Li2BaEr4Te6 (lithium barium erbium telluride) [R3m] was studied in r2SCAN (remark: 4f levels left out), where its calculated band gap equals 0.00 eV.

W23Si44Bi8As2 [Pmmm] was studied in r2SCAN, where its net moment equals 0.00 μB per atom.

Within HSE06, NbSiO4 [I41/amd] is found to have a calculated band gap of 2.25 eV.

α-oxovanadium(IV) sulfate was studied in r2SCAN+U (remark: the magnetic order is undecided), where its net moment equals 0.14 μB per atom.